formula, symmetry, system, functional, remark, electron effective mass [m₀]
KLiSnN2, P-4m2, -0.5% biaxial strain in the (100) plane, GGA-PBEsol, -, 0.20
Zn3SeTe2, I-4m2, +1.2% uniaxial strain along [001], mBJ, -, 0.18
W3MoO12 (tungsten molybdenum oxide), I4mm, "+1.6% [001] uniaxial strain, lateral dimensions fixed", GGA-PBEsol, doubtful, 0.23
Pb2ZrHfO6 (lead zirconium hafnium oxide), R3m, +1.6% [0001] uniaxial strain, GLLB-SC, -, 0.41
Cu6TaNbSe8 (copper tantalum niobium selenide), P-42m, -, PBE+rVV10L, doubtful, 1.07
TiSi3C4, P3m1, -, rev-vdW-DF2, -, 0.99
Sc2ZnSiO6, P-6m2, -, RPBE, -, 0.59
SnGe2SiO8, C2/m, -1% (001) biaxial strain, MS2, -, 0.26